r2SCAN+D3(BJ)-ATM+SOC predicts that the (001) facet of Cl2 I1 K1 [C2/c] (4.3 Å thick) has a surface energy of 0.1 J m-2.

SevenNet-l3i5 (machine-learned potential) predicts that P substituting for N (5-fold site) in Nb4N5 [I4/m] (1 in 20) has a substitution energy E_sub of 1.6 eV.